DFT results

| compound | symmetry | system | method | remark | result |
|---|---|---|---|---|---|
| rock-salt TiN(001) | - | d_slab = 8.5 Å | revPBE | doubtful: it includes the strain energy of another functional's geometry | surface energy 1.12 J/m^2 |
| Ni₂CoSi₆ | #164 | Cu(Co) center, 1 of 4 replaced | DFT (PBE) | doubtful | DOS near E_F (about ±0.4 eV) 0.264 states/eV per atom |
| ordered Mg₀.₂Zn₀.₈O | #166 | V(Zn) (q = 0) center (site 1 of 2), calculated in a cell of 40 atoms | DFT (PBE) | - | mean outward relaxation of the nearest neighbours around the defect 0.118 Å; maximum atomic displacement in the host lattice 0.143 Å |
| Li₂ClF | #123 | - | DFT (PBE) | - | calculated energy band gap 6.62 eV |